Calculated properties

r2SCAN+rVV10//rev-vdW-DF2 gives NH* on Mo(321) (slab cell with a surface area of 1.11 nm²) an average formation energy per adsorbed species at 0.9 per square nanometre, relative to NH3 and H2 in the gas phase of -1.45 eV, an average formation energy per adsorbed species at 3.6 per square nanometre, relative to NH3 and H2 in the gas phase of -1.43 eV, an average formation energy per adsorbed species at 5.4 per square nanometre, relative to NH3 and H2 in the gas phase of -1.35 eV, an average formation energy per adsorbed species at 7.2 per square nanometre, relative to NH3 and H2 in the gas phase of -1.28 eV, an average formation energy per adsorbed species at 9.0 per square nanometre, relative to NH3 and H2 in the gas phase of -1.26 eV and an average formation energy per adsorbed species at 10.8 per square nanometre, relative to NH3 and H2 in the gas phase of -1.16 eV. DFT-PBEsol predicts that the band of the antisymmetric N-H stretch of weakly hydrogen-bonded NH2 bonded to Si (one mode per cell) at the reacting site after the step N-H* + MoO2Cl2 → N-MoO2Cl* + HCl on (NH2 + H)/Si(100)-(2×1) with one pair on every dimer and all pairs oriented alike along the row (1.2 nm² per periodic cell) (remark: the product may have lower forms) has a wave number (harmonic) of 3527 cm^-1. harmonic transition-state theory on rev-vdW-DF2 gives the surface reaction AlH(CH3)2* + RhCl3* ⟶ AlH(CH3)2Cl* + RhCl2* on the Al/Rh-terminated RhAl(110) slab (remark: this method missed its lab check on barriers; a bond is so stretched that an adsorbate may be little more than its pieces; the saddle is only one stage's, and another may be higher; DFT didn't follow the whole path) a 200 °C forward rate constant per site at unit coverages, log10(k/s⁻¹) of 10.5, a 300 °C forward rate constant per site at unit coverages, log10(k/s⁻¹) of 10.7, a 400 °C forward rate constant per site at unit coverages, log10(k/s⁻¹) of 10.9 and a log10 of the reverse reaction rate per site in s⁻¹ at unit coverages and 300 °C of 3.6. HSE06 + one-dimensional multiphonon theory predicts that a vacancy of Hf in HfO2 [Pca21] (net spin 1 μB at charge -1 and 0 μB at charge -2) (remark: the carrier changes its orbital on the way; from an extrapolated curve; near or past the s-wave limit, so it only shows fast capture; such values missed their lab check badly, and real capture can be far faster) has a direct multiphonon hole capture cross-section at 300 K, charge state -2 of 2.5e-13 cm², a direct multiphonon hole capture cross-section at 150 K, charge state -2 of 4.3e-13 cm², a direct multiphonon hole capture cross-section at 450 K, charge state -2 of 1.8e-13 cm², a hole capture coefficient Cp at 300 K by direct multiphonon capture, initial charge state -2 of 1.5e-06 cm³/s and an Ea(σp) near 300 K, q = -2 before capture of -0.02 eV.